Calculated properties

1. hydroxylated monoclinic HfO2(-111), with 2.3 terminal OH, 2.3 bridging OH and 2.3 H2O per nm², Cl atom (bonded to Hf; one of 2 alike) of intact adsorbed HfCl4, coverage 0.76 per nm²: r2SCAN on r2SCAN+rVV10 geometries (remark: a bond of the surface opens) ground-state partial charge on Cl from Bader analysis -0.64 e, net Bader charge of the core-ionized chlorine atom, core-hole charge included 0.08 e, increase in the adsorbate's Bader electron population with the core hole (an overestimate of the charge transfer) 0.19, difference between the highest and lowest initial-state Cl 2p3/2 shifts of like atoms 0.09 eV